Computed values

Task: estimate the r2SCAN meta-GGA result for Fe6Ge6Mn (P6/mmm).
Answer: formation energy -0.04 eV per atom

Task: estimate the r2SCAN meta-GGA result for K3N8Ta4 (P-4).
Answer: formation energy -0.96 eV per atom

Q: What does r2SCAN+rVV10 give for ordered ZnTe0.75Se0.25 (P-43m)?
A: The volume is 26.6 Å³ per atom.

Q: What does r2SCAN+rVV10 give for Cs3CuS5W (Pnma)?
A: The net magnetic moment is 0.00 μB per atom.

Q: What does a learned potential, on a structure that the potential relaxed and DFT didn't give for Fe3GaPt2 (P2/m)?
A: The volume by a learned potential, on a structure that it relaxed and DFT didn't is 13.31 Å³ per atom, the formation energy by a learned potential, on a structure that it relaxed and DFT didn't is -0.281 eV per atom and the energy above rivals by a learned potential, on a structure that it relaxed and DFT didn't is 62 meV per atom.

Q: What does r2SCAN meta-GGA give for the (0001) surface of Hf8C5 (R-3m)?
A: The surface energy is 2.45 J/m².

Q: What does r2SCAN meta-GGA give for Zr3Ni (I-42m) (remark: the magnetic order is undecided)?
A: The largest atomic moment is 0.06 μB, the magnetisation is 0.02 T, the size of the spin polarisation at Fermi level is 5 % and the lead of parallel spins over the best other order is 1 meV per magnetic atom.

Q: What does r2SCAN meta-GGA give for La2Ni4ScTh (Pmm2)?
A: The mean surface energy of the equilibrium shape is 0.86 J/m², the share of the equilibrium shape on its main form of face is 44 %, the flatness of the equilibrium shape is 1.84, the elongation of the equilibrium shape is 1.07, the sphericity of the equilibrium shape is 0.85 and the formation energy of a 5 nm particle is -0.183 eV per atom.

Task: estimate the HSE06 hybrid DFT result for AlClO3Sr2 (P4/nmm).
Answer: theoretical least direct gap 6.13 eV

Q: What does r2SCAN meta-GGA give for Cu2Se2Tl (I4/mmm)?
A: The density is 7.64 g/cm³, the cohesive energy is 3.30 eV/atom and the states at Fermi level is 0.441 per eV per atom.

Q: What does r2SCAN meta-GGA give for Mg3Mo4N8 (P63/mmc)?
A: The net magnetic moment is 0.00 μB per atom.

Q: What does r2SCAN+rVV10 give for KLi2O2Rb (Pcca)?
A: The density is 3.13 g/cm³, the energy above competing phases is 4 meV/atom and the cohesive energy is 3.37 eV/atom.

Q: What does HSE06 hybrid DFT give for Al2MgTe4 (Aem2)?
A: The theoretical band gap is 2.38 eV.

Task: estimate the r2SCAN meta-GGA result for Ba6Ga2O9 (I4/m).
Answer: shear modulus 34 GPa and Young's modulus 89 GPa

Q: What does a fit to the RPA's screening (on r2SCAN's bands) give for Al3C3Sc (P63/mmc)?
A: The inverse range of the screening is 1.35 Å⁻¹.

Q: What does r2SCAN meta-GGA give for La3O12Ti4 (Im-3)?
A: The theoretical band gap is 0.00 eV.

Task: estimate the r2SCAN meta-GGA result for trigonal dititanium carbide (R-3m).
Answer: shear modulus 69 GPa and Young's modulus 179 GPa

Q: What does r2SCAN+rVV10 give for Ba(O2)2 (P63/mmc)?
A: The bulk modulus is 62 GPa.

Task: estimate the r2SCAN+rVV10 result for the (31-1) surface of Bi2O5 (C2/c).
Answer: surface energy 0.61 J/m²

Task: estimate the r2SCAN+rVV10 result for KAlTeSe (Fmmm).
Answer: shear modulus 17 GPa and Young's modulus 41 GPa

Q: What does r2SCAN+rVV10 give for Ba2CF12LiO3RbTh4 (Cmme)?
A: The shear modulus is 50 GPa and the Young's modulus is 129 GPa.

Task: estimate the r2SCAN+rVV10 result for α-MnAs (P63/mmc).
Answer: density 6.31 g/cm³, energy above competing phases -68 meV/atom, cohesive energy 3.72 eV/atom and states at Fermi level 0.40 per eV per atom
Measurements on MnAs (P63/mmc) find a density of 6.17 g/cm³ (powder, 293 K).

Q: What does r2SCAN meta-GGA give for CaNiO6Si2 clinopyroxene(1 1 0) (on: cation) (remark: with the H2O and NH3 split)?
A: The adsorption energy of H2O on a metal or metalloid ion less that of NH3 is -0.73 eV.

Q: What does r2SCAN meta-GGA give for LaAcCoAlO6 (R3) (no spin)?
A: The volume is 11.2 Å³ per atom.

Task: estimate the r2SCAN+rVV10 result for tungsten sulfoselenide (WSeS) (Pnnm).
Answer: volume 19.4 Å³ per atom

Q: What does HSE06 (on a learned potential's structures, which DFT didn't relax again where its forces were small, with any size correction from that potential's own relaxations, and in HSE06's lattice) give for cation-ordered orthorhombic zinc titanium nitride?
A: The migration barrier for interstitial Cu along the easiest path, by HSE06 is 0.31 eV.

Task: estimate the r2SCAN+rVV10 result for C18Ga3Li7 (P3m1).
Answer: theoretical band gap 0.00 eV

Task: estimate the r2SCAN meta-GGA result for GdMg15PSe15 (I4mm) (remark: the magnetic order is undecided).
Answer: largest atomic moment 0.90 μB and magnetisation 0.02 T

Task: estimate the r2SCAN+rVV10 result for In31MoSbSn15Te16 (P1).
Answer: formation energy -0.16 eV per atom

Q: What does HSEsol give for BCs3P2 (C2/c)?
A: The theoretical least direct gap is 2.50 eV, the theoretical band gap with spin-orbit coupling is 2.46 eV and the density is 3.67 g/cm³.
When BCs3P2 (monoclinic) is measured, the density is 3.548 g/cm³ (single crystal, X-ray density).

Task: estimate the r2SCAN+rVV10 result for La3Ga4ClF (R3m).
Answer: formation energy -1.62 eV per atom

Q: What does a fit to the RPA's screening (on r2SCAN's bands) give for Be4CdTe5 (Pmn21)?
A: The inverse range of the screening is 1.20 Å⁻¹.